Compound; Case; Functional; Remark; Result
pristine CoSi2(111) terminated by a complete Si–Co–Si triple layer; Si atom (bonded to 2 H and 2 I) of intact adsorbed SiH2I2, surface concentration Γ = 0.91 nm⁻²; r²SCAN ΔSCF on r²SCAN+rVV10 geometries; "not checked against measurements; at best metastable, as a reacted form is lower"; "vacuum-referenced Si 2p3/2 binding-energy shift (work function of the adsorbate-free surface added) vs. gas-phase SiH2I2 (Si bonded to 2 H and 2 I) -1.70 eV; initial-state contribution to the Si 2p3/2 core-level shift relative to Si bonded to 2 H and 2 I in gas-phase SiH2I2, after adding the work function of the adsorbate-free surface 0.93 eV; final-state (screening) part of the Si 2p3/2 shift (relative to Si bonded to 2 H and 2 I in gaseous SiH2I2, after adding the adsorbate-free surface's work function) -2.63 eV"
clean Cu(111); "Si atom (in ClH2Si; bonded to 2 H and Cl, and to 3 Cu of the surface) of reacted SiH3Cl (split into ClH2Si (on Cu) and H (on Cu)), surface concentration Γ = 1.14 nm⁻²"; RPBE ΔSCF on r²SCAN+rVV10 geometries; "not checked against measurements; other products may be lower"; Si 2p3/2 core-level shift (CLS) referenced to Si coordinated by 3 H and Cl in gas-phase SiH3Cl, aligned to the vacuum level by adding the adsorbate-free surface's work function -3.08 eV
hydroxylated m-HfO2(-111) with terminal and bridging OH coverages of 2.3 and 2.3 nm⁻²; Si atom (bonded to O and 3 C) of intact adsorbed SiMe3(OEt), surface concentration Γ = 0.76 nm⁻²; PBEsol ΔSCF on r²SCAN+rVV10 geometries; not checked against measurements; core-level Si 2p3/2 binding-energy shift (relative to Si bonded to O and 3 C in gaseous SiMe3(OEt)) 0.10 eV
Mo(110) with half a monolayer of O adsorbed at three-fold hollows in a (2×1) pattern; Si atom (bonded to H and 3 C) of intact adsorbed SiHMe3, surface concentration Γ = 0.89 nm⁻²; PBEsol ΔSCF on r²SCAN+rVV10 geometries; "not checked against measurements; at best metastable, as a reacted form is lower"; core-level Si 2p3/2 binding-energy shift (relative to Si bonded to H and 3 C in gaseous SiHMe3, after adding the adsorbate-free surface's work function) -0.63 eV